Computed values

Crystal & Space group & Method & Debye temperature derived from elastic moduli [K] \\
\hline
Cu2 Hg1 S1 Se3 Sn1 & #8 & DFT (PBEsol) & 216.8 \\
Mo3In & P4/mmm & DFT (PBEsol) & 361.2 \\